We ran HSE06 on r2SCAN geometries on an O atom (bonded to 2 Ga and 1 Zn; 2.52 Å from the defect) at an O vacancy holding one H (charge +1; as H on metal; the missing O was bonded to 3 Ga; nearest metals Ga at 1.8 Å, Ga at 2.0 Å, Ga at 2.1 Å, Ga at 2.8 Å and Ga at 3.4 Å) in amorphous In-Ga-Zn oxide (In:Ga:Zn = 1:4:1) (remark: such values missed their lab check; a learned potential made the glass) and found that its quadrupole coupling C_Q of ¹⁷O is 5.60 MHz.
We ran a collision-limit estimate on ωB97M(2)//PBE0-D3(BJ) on the gas-phase reaction LaCp2Ph → LaCp2 + Ph (remark: not checked against measurements) and found that its log10 of an upper bound on the high-pressure rate constant in s⁻¹ (200 °C) is -18.4, its log10 of an upper bound on the high-pressure rate constant in s⁻¹ (300 °C) is -12.0 and its log10 of an upper bound on the high-pressure rate constant in s⁻¹ (400 °C) is -7.4.
When the H-vacancy pair (Hᵢ–V(B)) in c-BAs (minimum-energy configuration at every charge state) is calculated with r2SCAN (remark: not checked against measurements), the lowest principal value of the elastic dipole (positive if it expands the crystal) (charge 0) is 0.6 eV, the middle principal value of the elastic dipole (positive if it expands the crystal) (charge 0) is 0.6 eV and the highest principal value of the elastic dipole (positive if it expands the crystal) (charge 0) is 8.1 eV.
When the reaction [C4H9O3P]H* + Hf(MeCp)2Me(OMe) → [C4H9O3P]Hf(MeCp)2(OMe)* + CH4 (Hf(MeCp)2Me(OMe) = methoxo(methyl)bis(methylcyclopentadienyl)hafnium) at a full inhibitor layer of butylphosphonic acid (bound by BuPO3H2 + OH* → PC4H10O3* + H2O; 3.3 per nm²), less one molecule per cell, on OH-terminated amorphous HfO₂ (6.7 OH nm⁻²) (slab cell with a surface area of 1.19 nm²) is calculated with rev-vdW-DF2//r2SCAN+rVV10 (remark: not checked against measurements; one patch of a glass that a learned potential made), the reaction energy (from the separated reactants to the adsorbed products) is -2.12 eV and the reaction energy (from the separated reactants to the separated products) is -1.92 eV.
When breaking of the Si–O bond in the SiO₂ model compound SiF₃-OSiH₃ by HF combined with HCl under aqueous conditions (extra explicit H2O: 3, etchant: 1 mol/L, preassociated, mechanism: associative) is calculated with DLPNO-CCSD(T)/CBS//B3LYP-D4 plus ωB97M-V/SMD solvation (remark: this method missed its lab check), the Gibbs energy barrier at 25 °C (largest rise from the reactants or any minimum reached first) is 44.2 kJ/mol and the log10 of the Eyring rate per bond in s⁻¹ (25 °C, 1 mol/L of preassociated etchant) is 5.1.
When the reaction O-H* + MoCl5 → O-MoCl4* + HCl at a full inhibitor layer of (dimethylamino)trimethylsilane (bound by SiMe3(NMe2) + H* → SiC3H9* + C2H7N; 3.0 per nm²), less one molecule per cell, on hydroxylated m-ZrO₂(1̄11) with 4.5 × 10¹⁴ bridging OH/cm² (slab cell with a surface area of 1.33 nm²) is calculated with rev-vdW-DF2//r2SCAN+rVV10 (remark: not checked against measurements; from a constrained structure, not a true saddle), the transition-state energy (relative to the separated reactants) is -1.34 eV, the activation barrier (from the adsorbed state) is 0.33 eV and the shift of the transition-state energy by the inhibitor (inhibited less uninhibited surface, each at its best site) is 0.36 eV.
When a surface Mo atom (bonded to 10 Mo, and to I of the adsorbate; level with the adsorbate-free surface's top heavy atom; one of 3 alike) beside reacted EtI (split into C2H5 (on Mo) and I (on Mo)) on uncovered (110) face of molybdenum (surface concentration Γ = 0.89 nm⁻²) is calculated with RPBE ΔSCF on r2SCAN+rVV10 geometries (remark: its lab check passed, but had no case like this; other products may be lower), the core-level Mo 3d5/2 binding energy (from the Fermi level, calibrated to one measured line) is 227.66 eV and the core-level Mo 3d5/2 binding-energy shift (relative to the substrate's own line) is -0.24 eV.
We ran r2SCAN-D4/SMD//B3LYP-D4 on the aqueous cleavage of the Ge-Si bond of GeH2(SiH3)-SiH3 (a cluster model of SiGe) by water (3 further explicit waters, in pure water, direct path with no adduct) (remark: this method missed its lab check; the change with temperature is unreliable; ωB97M-V's barriers for Ge and SiGe are far above those from measured etch rates) and found that its log10 of the Eyring rate per bond in s⁻¹ (80 °C, in pure water) is -17.4 and its log10 of the Eyring rate per bond in s⁻¹ (160 °C, in pure water) is -13.0.
When an O atom (of a hydroxyl; neighbours Ga at 1.87 Å (which has 4 O), In at 2.19 Å (6 O), In at 2.60 Å (5 O); H at 0.993 Å; 0.99 Å from the defect) at interstitial H (charge +1; as a hydroxyl; nearest metals Ga at 2.3 Å, Ga at 2.6 Å, In at 2.7 Å, Ga at 2.9 Å and Ga at 3.1 Å) in amorphous InGaZnO4 of low density (4.75 g/cm³) is calculated with HSE06 ΔSCF on r2SCAN geometries (remark: a learned potential made the glass; includes a lasting rearrangement of the glass; without the cell's charged background, about 0.2 eV higher per unit of positive charge), the core-level O 1s binding-energy shift (relative to its element's mean in the defect-free film) is 1.81 eV.
We ran r2SCAN+rVV10 on a short-circuited WN(0001)/Al₀.₆₇Sc₀.₃₃N(0001)/WN(0001) capacitor with a wurtzite film and N-terminated electrodes (WN of NiAs structure type constrained to the film's in-plane cell, ordered alloy 8 cationic layers thick with minority cations along zigzag chains, one domain, sharp interfaces) (remark: not checked against measurements) and found that its mean out-of-plane polar cation-anion offset in the bulk is 0.50 Å.
We ran scalar-relativistic r2SCAN on a pair of neutral H and He atoms in vacuum (lowest-energy state found, classical scattering from the repulsive branch, as a function of c.m. collision energy) (remark: not checked against measurements) and found that its momentum-transfer cross section (at 100 eV) is 0.119 Å² and its momentum-transfer cross section (at 300 eV) is 0.0329 Å².
When the gas-phase dissociative ionization e⁻ + Zn(NHMe) → Zn⁺ + NHMe + 2 e⁻ is calculated with B2GP-PLYP-D3(BJ)//ωB97X-D3(BJ) (remark: not checked against measurements), the thermochemical threshold energy at 0 K is 9.96 eV.